When a dangling bond on a Si atom with two Si-Ge bonds and one Si-O bond near the interface of a HfO2/SiO2 gate stack on Si0.75Ge0.25(001) pseudomorphically strained to Si (0.4 Å into the Si0.75Ge0.25 from interface 4, the lower (001) face of Si0.75Ge0.25 against SiO2, total charge 0, reaction: Si-H + NH3 → Si-NH2 + H2) is calculated with HISS (remark: one path at one site in one model; not checked against measurements), the transition-state energy relative to the isolated neutral passivated site and gas-phase NH3 is 1.51 eV.